Q: What does OFR2 give for Al5 Au1 Ni2 [P2]?
A: The density of states N(E) averaged over approximately EF ± 0.4 eV is 0.310 states/eV per atom.

Q: What does GGA-PBEsol give for monoclinic Pt3Si?
A: The density of states N(E) averaged over approximately EF ± 0.4 eV is 0.328 states/eV per atom.

Task: estimate the GFN1-xTB (tight binding) result for a neutral S vacancy (site 1 of 7) in Nb3MoS7Se [R3m] (36-atom cell).
Answer: density of states N(E) averaged over approximately EF ± 0.4 eV 0.781 states/eV per atom

Task: estimate the r2SCAN+SOC result for Al3 Cu2 Y1 [P6/mmm].
Answer: density of states N(E) averaged over approximately EF ± 0.4 eV 0.252 states/eV per atom

Q: What does OFR2 give for Si substituting for Al (next to 6 Al, 2 Ir and 5 Pd) in IrPd3Al4 [R3] (1 in 16)?
A: The density of states N(E) averaged over approximately EF ± 0.4 eV is 0.360 states/eV per atom.

Task: estimate the GGA-PBEsol result for a neutral Nb vacancy defect (Vac_Nb) (site 2 of 3) in C1 Nb10 Si6 [P-31m] (34-atom cell).
Answer: density of states N(E) averaged over approximately EF ± 0.4 eV 0.461 states/eV per atom

Task: estimate the GGA-PBEsol result for a neutral interstitial O atom (O_i) in V2 W1 [I4/mmm] (27-atom cell).
Answer: density of states N(E) averaged over approximately EF ± 0.4 eV 0.922 states/eV per atom

Task: estimate the GGA-PBEsol result for Cu substituting for Ag (5-fold site) in BaAg3Sn [I4mm] (1 in 15).
Answer: density of states N(E) averaged over approximately EF ± 0.4 eV 0.442 states/eV per atom